Fe<sub>6</sub>BSiGe (P-6) was studied in HSE, where its electronic density of states near the Fermi level (within about 0.4 eV) equals 0.268 states/eV per atom, its spin polarization around the Fermi energy equals -18.79 %, its largest atomic spin magnetic moment equals 2.749 μB and its Fe<sub>6</sub>BGe<sub>2</sub>–Fe<sub>6</sub>BSi<sub>2</sub> mixing energy (P-62m endmembers as reference) equals -2.659 meV atom⁻¹.
Within GGA-PBEsol, Mg2NiAl3 (P63/mmc) is found to have an electronic density of states near the Fermi level (within about 0.4 eV) of 0.330 states/eV per atom, a Hill shear modulus of 50.25 GPa, a Young's modulus (Voigt–Reuss–Hill average) of 126.3 GPa, a stiffness matrix element C11 of 149.6 GPa, a stiffness matrix element C12 of 59.37 GPa and a stiffness matrix element C13 of 44.91 GPa.
Within SCAN, Ti<sub>3</sub>CoIr<sub>2</sub>Al<sub>6</sub> (Cmmm) (P = 5 GPa) is found to have an electronic density of states near the Fermi level (within about 0.4 eV) of 0.581 states/eV per atom.
Within DFT-LDA, MgSn<sub>2</sub>Bi<sub>2</sub> (Cmc2<sub>1</sub>) (remark: doubtful) is found to have an electronic density of states near the Fermi level (within about 0.4 eV) of 0.436 states/eV per atom.
Within BEEF-vdW, paramontroseite VO<sub>2</sub> is found to have an electronic density of states near the Fermi level (within about 0.4 eV) of 0.532 states/eV per atom, a spin polarization around the Fermi energy of 96.91 % and a largest atomic spin magnetic moment of 1.066 μB.
WOF3 (Cmcm) was studied in DFT-LDA, where its electronic density of states near the Fermi level (within about 0.4 eV) equals 0.579 states/eV per atom.
HfTi3Ga4Sb4 (I4mm) was studied in r²SCAN, where its electronic density of states near the Fermi level (within about 0.4 eV) equals 0.732 states/eV per atom.
Within SCAN+rVV10, Nb<sub>6</sub>RuAlC<sub>4</sub> (P-6m2) is found to have an electronic density of states near the Fermi level (within about 0.4 eV) of 0.438 states/eV per atom.